| Formula | Symmetry | System | Theory | Remark | Result |
|---|---|---|---|---|---|
| LiNb3O8 | Cmcm | Ti on Nb's site, site 4c at 0 0.26 0.25, in the growth that favours it most | r2SCAN with HSE06 band edges | - | formation energy with Fermi level at valence band top (charge +2) -0.99 eV; formation energy with Fermi level at valence band top (charge -1) 3.13 eV |
| orthorhombic AlCuMg14O16 | Pmmm, No. 47 | - | r2SCAN + SOC | The undoped crystal's own electrons and holes change the coefficient by 10 μV/K or more up to 10¹⁸ per cm³ at 900 K, and the second set's often at heavier doping and lower temperature too. Those values hang on the gap, and on giving electrons and holes the same relaxation time. r2SCAN usually makes a gap too narrow. HSE06 gives these bands a gap of 2.64 eV | undoped Seebeck coefficient with scattering by density of states (600 K) -1009 μV/K |
| trigonal C2Na2Pd | P-3m1, No. 164 | temperature: 300 K | r²SCAN | - | median free path (heat carriers) 18 nm; median lifetime (heat carriers) 3.7 ps |
| rhombohedral Co2Fe7Zr3 | R-3m, No. 166 | - | r2SCAN + SOC | - | magnetic anisotropy constant -0.79 MJ/m³; magnetic anisotropy energy -0.093 meV per magnetic atom |